{"formula": "a regular Si-Si bond near the interface of SiO2 on Si0.75Ge0.25(001) strained to Si", "case": "1.5 Å into the Si0.75Ge0.25 from interface 1", "xc": "hybrid DFT (HSE06)", "remark": "one site in one model; one charge is only metastable; this method missed its lab check", "transition level above valence band of Si0.75Ge0.25 (+2/0) [eV]": -0.84}
{"formula": "Si vacancy with added H near the interface of pseudomorphic Si0.75Ge0.25 on Si(001)", "case": "distance from interface 1 into the Si0.75Ge0.25: 3.4 Å", "xc": "TASK", "remark": "one site in one model; the same calculation in HSE06 missed its lab check", "transition level above valence band of Si0.75Ge0.25 (0/-1) [eV]": 0.26}